diamond cubic Si (space group Fd-3m), B on Si's site next to interstitial Cr, charge +1, spin 2, about Cs symmetry, nucleus: Si with 1 B at 2.09 Å and 3 Si at 2.39 Å, 4.32 Å from the atom with the most spin; DD-PBE0 on HSE06 geometries; site spin magnetisation (Voronoi-cell integration): 0.013 electrons